Computed values

Crystal, Symmetry, Case, Functional, Remark, Net spin on all the Hf atoms [electrons], Net spin on all the N atoms [electrons], Net spin on all the O atoms [electrons]
HfO2, Pca21, "N on O's site, charge 0, spin 1/2, on the O site with 3 Hf at a mean 2.10 Å, about C1 symmetry", PBEsol on HSE06 geometries, the electron may be partly the host's own, 0.00, 0.76, 0.24